DFT results

- amorphous Si3N4 film surface with NH2 and NH site densities of 4.3 and 4.3 nm⁻², respectively, reaction N-H* + SiH3(nBu) → N-SiH2(nBu)* + H2 (SiH3(nBu) = butylsilane), 1.16 nm² cell, gas at 10 Pa: transition-state theory on rev-vdW-DF2//r²SCAN+rVV10 (remark: not checked against measurements; its edge-sharing tetrahedra may be unusually reactive; one patch of a glass that a learned potential made; the slab has a lower form) log10 k in s⁻¹ for the product desorption step at 250 °C 13.0
- model SiOCH: methylated a-SiO2, 2.8 Si-CH3 nm⁻², 1.4 OH nm⁻², reaction C3H9Si* + H2 → C3H10Si + H* at a full inhibitor layer of (dimethylamino)trimethylsilane (bound by SiMe3(NMe2) + H* → SiC3H9* + C2H7N; 0.7 per nm²), 1.45 nm² cell, gas at 10 Pa: transition-state theory on r²SCAN+rVV10 (remark: this method missed its lab check on layers' densities and losses; one patch of a glass that a learned potential made; the slab may have a lower form) log10 k in s⁻¹ for the product desorption step at 250 °C 12.4, decadic logarithm of the reaction probability per incident molecule at 250 °C -27.6